Calculated properties

According to PBEsol, Al1 In1 Pd6 [Fm-3m, no. 225] (1/1 superlattice) has an energy of formation of -0.52 eV per atom.

According to PBEsol, In1 Ni4 Sb1 [F-43m, no. 216] (remark: doubtful: the average over energy may be far from the value at the Fermi level itself, and can even change the other way) has a density of states within about 0.4 eV of the Fermi level of 0.804 states/eV per atom.

At the PBEsol level, Al2 Bi1 Ga1 O6 [R3, no. 146] (1/1 superlattice) shows an energy of formation of -2.28 eV per atom.

According to PBEsol, Ag4 Pd1 [Immm, no. 71] has a density of states within about 0.4 eV of the Fermi level of 0.314 states/eV per atom.

According to HSE12, 3R-NbS2 has a theoretical band gap of 0.00 eV. As measured, NbS2 (2H, P63/mmc) has a band gap of 0 eV (a metal, no gap).

At the HSE06 level, Ca1 Mg1 N3 P1 [Cm, no. 8] (2/2 superlattice) shows a median energy of the optical transitions of 9.833 eV.

At the PET-OMat-S (machine-learned potential) level, Ge1 Pt2 Sr1 [R-3m, no. 166] shows an energy of formation of -0.74 eV per atom.

According to PBEsol+U+SOC, C2 Gd2 Ir3 Rh3 [R-3m, no. 166] (1/1 superlattice) has a net moment of 1.39 μB per atom.

According to HISS, Ba1 Co1 La2 [R3m, no. 160] has a theoretical band gap of 0.00 eV.

According to M11, 3R-CuAlO2 has a theoretical band gap of 9.69 eV.

At the r2SCAN level, Nb1 Ru2 Ti1 [P4/mmm, no. 123] shows a density of 9.400 g/cm³, a mean distance to the nearest neighbour of 2.700 Å, a lattice constant a of 4.409 Å, a lattice constant c of 3.116 Å and a mean distance from Ti to its 8 nearest neighbours of 2.700 Å.

At the HSE06 level, BaSrFeRuO6 [F-43m] (1 + 1 superlattice) (remark: not the ground state) shows a volume of 12.4 Å³ per atom.